Q: What does PBE give for Mg2STe (P-6m2)?
A: The calculated bandgap is 1.0 eV.

Task: estimate the PBE+D3(BJ) result for a 2D slab of HfSn2Se6 (C2/m) (1L).
Answer: EA 5.5 eV

Q: What does LDA give for a film, in (001) orientation, of GdSb (thickness ≈ 9 Å, La substituted for the outermost Gd)?
A: The max. atomic spin moment m_s is 6.778 μB.

Task: estimate the r2SCAN result for GaAlPAs (P3m1).
Answer: calculated widest band gap in the vicinity of the Fermi level 1.520 eV and calculated E_gap (HOMO-LUMO) 1.520 eV

Q: What does PBE give for the (010) facet of MgHf2O5 (Cmcm) (10.3 Å thick layer)?
A: The calculated minimum direct band gap is 3.517 eV.

Q: What does PBEsol give for the (11-20) facet of NaBiS2 (R-3m) (8.0 Å thick layer)?
A: The valence band maximum below the vacuum level is 4.8 eV.

Task: estimate the PBEsol result for a film, in (11-20) orientation, of CdSnSb2 (≈7-Å-thick layer with the outermost Sb substituted by As, indices in the ordered crystal's lattice basis).
Answer: E_vac − E_F 4.7 eV

Task: estimate the r2SCAN+rVV10 result for HfZrCl8 (P2) (remark: doubtful: it includes the strain energy of another functional's geometry).
Answer: heat of formation -2.2 eV/atom

Task: estimate the r2SCAN+D3(BJ)-ATM result for the (101) facet of SrCu2S2 (I4/mmm) (10.7 Å thick layer).
Answer: EA 3.5 eV

Q: What does PBEsol give for CoCuSn2 (P-3m1)?
A: The mean density of states in a window of roughly ±0.2 eV centred on E_F is 0.623 states/eV per atom, the Fermi velocity averaged over the Fermi surface is 5.539 10⁵ m/s, the G_VRH is 47.52 GPa, the isotropic Young's modulus in the Voigt–Reuss–Hill (VRH) scheme is 125.4 GPa, the c11 is 162.3 GPa and the c12 is 98.78 GPa.

Q: What does LDA give for a sheet of HfSeTe (P2/m) (1 layer)?
A: The E_vac − E_F is 5.1 eV.

Q: What does PBE give for Heusler LiAg2Sn (Fm-3m)?
A: The mean density of states in a window of roughly ±0.2 eV centred on E_F is 0.228 states/eV per atom and the Fermi velocity averaged over the Fermi surface is 12.17 10⁵ m/s.

Q: What does PBEsol give for the (110) facet of nantokite (CuCl) (13.1 Å thick layer) (remark: doubtful: the cells may differ in a second way, such as a distortion that only some of them made, so their differences needn't come from the stated change)?
A: The EA is 4.2 eV.

Q: What does r2SCAN give for the neutral antimony vacancy (next to 4 Ga) in InGa2Sb3 (I-4m2) (relative to the pure elements, supercell of 30 atoms) (remark: doubtful: it includes the strain energy of another functional's geometry)?
A: The energy of formation is 3.5 eV.

Q: What does PET-OMat-S (machine-learned potential) give for a 2D slab of MoW3Te8?
A: The mixing enthalpy ΔH_mix with respect to MoTe2 and WTe2 in the same 2D structure is -0.734 meV atom⁻¹.

Task: estimate the PBE result for the (11-20) facet of LuAuGe (P6_3mc) (4.4 Å thick layer).
Answer: mean density of states in a window of roughly ±0.2 eV centred on E_F 0.413 states/eV per atom

Q: What does PBEsol give for the (11-20) facet of Cd2SeTe (P3m1) (6.7 Å thick layer)?
A: The EA is 3.9 eV.

Q: What does WC give for the (11-20) facet of AlInO3 (R3c) (7.7 Å thick layer) (remark: doubtful: it includes the strain energy of another functional's geometry)?
A: The E_surf is 1.5 J/m^2.

Q: What does r2SCAN give for HfTi2NbN4 (P-1)?
A: The cell parameter a is 3.067 Å, the b lattice parameter is 5.324 Å and the c lattice constant is 5.392 Å.

Task: estimate the PBE+D3(BJ) result for a 2D slab of MgBr2.
Answer: EA 2.2 eV

Task: estimate the r2SCAN+rVV10 result for Y2TiNiO6 (P2_1/c) (remark: doubtful: it includes the strain energy of another functional's geometry).
Answer: energy relative to the composition-weighted average of YTiO3 and YNiO3 in their Pnma forms -199.1 meV atom⁻¹

Task: estimate the LDA result for tetragonal SnO (remark: doubtful: it includes the strain energy of another functional's geometry).
Answer: heat of formation -1.6 eV/atom
As measured, SnO (P4/nmm) has a formation enthalpy of -286.8 kJ/mol.

Q: What does SevenNet-l3i5 (machine-learned potential) give for the (110) surface of zinc-blende TiC (F-43m) (6.7 Å film)?
A: The E_surf is 1.8 J/m^2.
In the lab, TiC (Fm-3m) shows a mean surface energy of 1.19 J/m² (face).

Q: What does PBEsol+D3(BJ) give for the (11-20) facet of In2CTe (R3m) (7.9 Å thick layer)?
A: The EA is 4.1 eV.

Q: What does PET-OMAD-S+D3(BJ) (machine-learned potential) give for In4Ga4S3Se5 (Pm)?
A: The volume per atom is 24 Å^3/atom.

Q: What does r2SCAN give for the (110) facet of AlN (F-43m) (18.6 Å thick layer)?
A: The valence band maximum below the vacuum level is 5.8 eV.
As measured, AlN (P63mc) has an ionisation energy of 9.5 eV (air-exposed epitaxial film, unchanged after sputter and anneal, synchrotron ARUPS).

Task: estimate the PET-OMAD-S (machine-learned potential) result for Nb2WCN2 (P3m1).
Answer: volume per atom 11 Å^3/atom

Task: estimate the PBE result for the (001) surface of Al2Cu (C2/m) (13.5 Å film).
Answer: E_vac − E_F 4.1 eV

Task: estimate the PBE result for the (110) surface of MgO (Fm-3m) (10.5 Å film).
Answer: valence band maximum below the vacuum level 4.7 eV
In experiments on MgO (Fm-3m), the ionisation energy is 9.1 eV (UPS).

Task: estimate the r2SCAN result for a neutral Ge vacancy (site 2 of 5) in Ge5Si (P63mc) (36-atom cell) (remark: doubtful: the moment doesn't fit the electron count, so bands are partly filled on this k-mesh).
Answer: total spin magnetic moment of the cell 0.614 μB and max. atomic spin moment m_s 0.178 μB

Task: estimate the LDA (VWN) result for Ti2S3Te (P3m1).
Answer: calculated bandgap 0.0 eV

Task: estimate the r2SCAN result for body-centered cubic Ti.
Answer: mean density of states in a window of roughly ±0.4 eV centred on E_F 2.178 states/eV per atom